Calculated properties

- thermal ALD of Rh on Rh(211) from Rh(CH2CHCHCH2)Cp, then O3, then H2, doses: 10 Pa for 2 s then 100 Pa for 10 s then 100 Pa for 10 s, with 5 s purges: a mean-field microkinetic model on rev-vdW-DF2 (worse than guessing on published processes) (remark: this model missed its lab check; every site acts as a step edge in the model; the precursor already loosens a ligand as it lands; the model has no sink for the precursor's carbon, so any that stays limits growth; saturation is unsure, as dense layers rebuild the surface; self-limited growth) net Rh growth per cycle (200 °C) 1.3 atoms/nm², net Rh growth per cycle (300 °C) 2.5 atoms/nm², net Rh growth per cycle (400 °C) 2.5 atoms/nm²